tetragonal TaW$_3$C (P4/nmm) (non-spin-polarized) was studied in r²SCAN, where its ρ$_{calc}$ equals 17.50 g/cm^3, its cohesion energy equals 8.12 eV per atom and its DOS at the Fermi level equals 0.51 per eV per atom.
Within r²SCAN+U, trigonal Ba$_5$Mo$_2$Tc$_2$O$_{15}$ (P$\bar{3}$m1) is found to have a ρ$_{calc}$ of 6.64 g/cm^3.
Ra2AgReO6 (Fm-3m) was studied in r²SCAN, where its ρ$_{calc}$ equals 8.97 g/cm^3, its E$_{hull}$ (compound itself excluded from the hull) equals -16 meV per atom and its cohesion energy equals 5.20 eV per atom.
Experimentally, Ba3Mn2O8 (R-3m) has a density of 5.25 g/cm³. Ba3Mn2O8 (R-3m) was studied in r²SCAN, where its ρ$_{calc}$ equals 5.34 g/cm^3, its E$_{hull}$ (compound itself excluded from the hull) equals -63 meV per atom and its cohesion energy equals 5.28 eV per atom.
Within r²SCAN, tetragonal SrCuF$_4$ (I4/mcm) is found to have a ρ$_{calc}$ of 4.45 g/cm^3, an E$_{hull}$ (compound itself excluded from the hull) of -11 meV per atom and a cohesion energy of 4.59 eV per atom.
Within r²SCAN+U, KFe2OF5 (Immm) is found to have a ρ$_{calc}$ of 3.56 g/cm^3.
Within r²SCAN+rVV10, cubic ScPdP (F$\bar{4}$3m) is found to have a ρ$_{calc}$ of 5.74 g/cm^3, an E$_{hull}$ (compound itself excluded from the hull) of 221 meV per atom and a cohesion energy of 5.20 eV per atom.
Within r²SCAN, cubic Mn$_8$Co$_3$Ni$_3$Cu$_2$ (Pm$\bar{3}$m) is found to have a ρ$_{calc}$ of 7.67 g/cm^3, a cohesion energy of 4.05 eV per atom and a DOS at the Fermi level of 0.39 per eV per atom.
monoclinic Li$_5$MnO$_6$ (C2/m) was studied in r²SCAN+U, where its ρ$_{calc}$ equals 3.08 g/cm^3 and its DOS at the Fermi level equals 0.294 per eV per atom.
monoclinic Sr$_2$BeN$_2$ (C2/m) was studied in r²SCAN, where its ρ$_{calc}$ equals 3.97 g/cm^3, its E$_{hull}$ (compound itself excluded from the hull) equals 100 meV per atom and its cohesion energy equals 4.28 eV per atom.
rhombohedral AgScS$_2$ (R$\bar{3}$m) was studied in r²SCAN, where its ρ$_{calc}$ equals 3.91 g/cm^3 and its cohesion energy equals 4.61 eV per atom.
Experiment gives AlAs (F-43m) a density of 3.76 g/cm³ (zincblende) and a cohesive energy of 3.78 eV per atom (bulk 3D crystal). B3 aluminum arsenide was studied in r²SCAN+rVV10, where its ρ$_{calc}$ equals 3.72 g/cm^3, its E$_{hull}$ (compound itself excluded from the hull) equals -608 meV per atom and its cohesion energy equals 4.01 eV per atom.
hexagonal KVH$_3$ (P6$_3$/mmc) was studied in r²SCAN, where its ρ$_{calc}$ equals 2.12 g/cm^3, its E$_{hull}$ (compound itself excluded from the hull) equals -54 meV per atom and its cohesion energy equals 2.85 eV per atom.
Experimentally, HfO2 (monoclinic, P21/c) has a cohesive energy of 7.81 eV per atom (atomization enthalpy at 298 K, thermochemical cycle). Experimentally, HfO2 (tetragonal, P42/nmc) has a density of 10.1 g/cm³. Within r²SCAN, orthorhombic-II hafnia is found to have a ρ$_{calc}$ of 11.76 g/cm^3, an E$_{hull}$ (compound itself excluded from the hull) of 116 meV per atom and a cohesion energy of 7.70 eV per atom.
Experimentally, NiS (P63/mmc) has a density of 5.5 g/cm³ (NiAs type). Experimentally, NiS (millerite, R3m) has a cohesive energy of 4.12 eV per atom. Within r²SCAN+rVV10, α-NiS (P63/mmc) is found to have a ρ$_{calc}$ of 5.43 g/cm^3, an E$_{hull}$ (compound itself excluded from the hull) of -26 meV per atom and a cohesion energy of 4.50 eV per atom.
trigonal lead hexafluorosilicate (P312) was studied in GGA-PBE, where its ρ$_{calc}$ equals 4.67 g/cm^3, its E$_{hull}$ (compound itself excluded from the hull) equals -18 meV per atom and its cohesion energy equals 4.68 eV per atom.
In experiments on K0.5Bi0.5TiO3 (alloy, tetragonal, P4mm), the density is 5.77 g/cm³ (ceramic, 298 K, X-ray density, powder XRD Rietveld). Within r²SCAN+U, orthorhombic KBiTi$_2$O$_6$ (Pmm2) is found to have a ρ$_{calc}$ of 5.60 g/cm^3.
Within GGA-PBE, rhombohedral Lu$_3$Y$_2$P$_4$ (R$\bar{3}$m) is found to have a ρ$_{calc}$ of 6.55 g/cm^3, an E$_{hull}$ (compound itself excluded from the hull) of 33 meV per atom, a cohesion energy of 5.28 eV per atom and a DOS at the Fermi level of 0.32 per eV per atom.
tetragonal Na$_2$MgGeS$_4$ (I$\bar{4}$) was studied in r²SCAN, where its ρ$_{calc}$ equals 2.37 g/cm^3 and its cohesion energy equals 3.60 eV per atom.
tetragonal Tl$_4$HgTe$_3$ (I4/mcm) was studied in r²SCAN+rVV10, where its ρ$_{calc}$ equals 9.54 g/cm^3, its cohesion energy equals 2.48 eV per atom and its DOS at the Fermi level equals 0.25 per eV per atom.
Within r²SCAN+U, NiCr(BO3)2 (P1) is found to have a ρ$_{calc}$ of 4.05 g/cm^3 and an E$_{hull}$ (compound itself excluded from the hull) of 103 meV per atom.
Within r²SCAN, orthorhombic Nb$_5$CuP$_3$ (Amm2) is found to have a ρ$_{calc}$ of 7.60 g/cm^3, an E$_{hull}$ (compound itself excluded from the hull) of 157 meV per atom and a DOS at the Fermi level of 0.55 per eV per atom.
monoclinic Ni$_2$Mn$_3$O$_8$ (C2/m) was studied in r²SCAN, where its ρ$_{calc}$ equals 5.37 g/cm^3, its E$_{hull}$ (compound itself excluded from the hull) equals 33 meV per atom and its cohesion energy equals 4.98 eV per atom.
Within r²SCAN+rVV10, monoclinic Ag$_5$Fe$_3$Ga$_2$S$_{10}$ (Pm) is found to have a ρ$_{calc}$ of 4.67 g/cm^3, an E$_{hull}$ (compound itself excluded from the hull) of 25 meV per atom and a cohesion energy of 3.85 eV per atom.
orthorhombic WOsPt (Pnma) was studied in r²SCAN, where its ρ$_{calc}$ equals 21.01 g/cm^3, its E$_{hull}$ (compound itself excluded from the hull) equals 136 meV per atom, its cohesion energy equals 7.32 eV per atom and its DOS at the Fermi level equals 0.80 per eV per atom.
Within r²SCAN, orthorhombic Ta$_4$O$_7$Cl$_5$ (Pmmm) is found to have a ρ$_{calc}$ of 4.68 g/cm^3, an E$_{hull}$ (compound itself excluded from the hull) of 15 meV per atom and a cohesion energy of 6.15 eV per atom.
MnPt5As (P4/mmm) was studied in r²SCAN, where its ρ$_{calc}$ equals 16.59 g/cm^3, its E$_{hull}$ (compound itself excluded from the hull) equals -6 meV per atom, its cohesion energy equals 5.36 eV per atom and its DOS at the Fermi level equals 0.40 per eV per atom.
orthorhombic Zr$_2$NbMo (Cmmm) (non-spin-polarized) was studied in r²SCAN, where its ρ$_{calc}$ equals 7.95 g/cm^3, its cohesion energy equals 5.72 eV per atom and its DOS at the Fermi level equals 1.31 per eV per atom.
rhombohedral La$_3$Mg$_4$Cd$_4$ (R$\bar{3}$m) was studied in r²SCAN, where its ρ$_{calc}$ equals 5.44 g/cm^3, its cohesion energy equals 2.37 eV per atom and its DOS at the Fermi level equals 0.518 per eV per atom.
orthorhombic RaS·8H$_2$O (Amm2) was studied in r²SCAN+rVV10, where its ρ$_{calc}$ equals 3.10 g/cm^3, its E$_{hull}$ (compound itself excluded from the hull) equals 28 meV per atom and its cohesion energy equals 3.64 eV per atom.
monoclinic BaLu$_2$O$_4$ (P2$_1$/m) was studied in r²SCAN, where its ρ$_{calc}$ equals 7.57 g/cm^3, its E$_{hull}$ (compound itself excluded from the hull) equals 46 meV per atom and its cohesion energy equals 6.68 eV per atom.
Within r²SCAN, tetragonal BeSc$_2$(SO$_4$)$_4$ (P$\bar{4}$) is found to have a ρ$_{calc}$ of 2.39 g/cm^3, an E$_{hull}$ (compound itself excluded from the hull) of 17 meV per atom and a cohesion energy of 5.17 eV per atom.